With HSE06, we obtain for Ag on Al's site in alpha-Al2O3 (R-3c) (charge -1, spin 1/2, about C1 symmetry) a total spin population on the Ag atoms of 0.54 electrons, a total spin population on the Al atoms of 0.00 electrons and a total spin population on the O atoms of 0.46 electrons. With HSE06 on r2SCAN geometries, we obtain for a Zn atom (bonded to 4 O; to 5 O without the defect; 3.54 Å from the defect) at interstitial H (charge -1; as H on metal; nearest metals Zn at 1.6 Å, In at 1.9 Å, In at 2.8 Å, Ga at 3.1 Å and In at 3.4 Å) in amorphous InGaZnO_x (In/Ga/Zn molar ratio 3/2/1) (remark: such values missed their lab check; a learned potential made the glass; usually not the lowest form at this charge; includes a lasting rearrangement of the glass) a ⁶⁷Zn quadrupolar coupling constant C_Q of 20.5 MHz. With PBEsol on HSE06 geometries, we obtain for vanadium on the silicon site complexed with a hydrogen interstitial in 4H-SiC (4H polytype, charge -1, spin 1/2, on the hexagonal site of Si, about Cs symmetry, nucleus: Si with 4 C at 1.85 to 1.89 Å, 3.09 Å from the atom with the most spin, mean of 2 alike) (remark: a mean over unlike nuclei or directions; the isotropic part lacks core polarization) an isotropic hyperfine constant a(²⁹Si) of -19.4 MHz and a ²⁹Si anisotropic hyperfine parameter b (with A∥ = a + 2b) of -1.12 MHz. Calculations on substitutional Si on an Al site near the amorphous Al2O3/amorphous SiO2 interface (1.7 Å deep in the a-Al2O3 layer measured from interface 2, bonded to 4 O) with HSE06 (remark: one site in one model; a metastable level; the glass itself may hold the carrier; includes a wider rearrangement of the stack; not converged with the cell's size; this method missed its lab check; includes rebonding) yield an ε_vert(0→+1) − E_VBM(a-Al2O3) of 2.29 eV, a lattice relaxation energy following the vertical 0 → +1 transition of 2.92 eV and a mass-weighted distortion ΔQ (+1/0) of 5.4 amu^½ Å.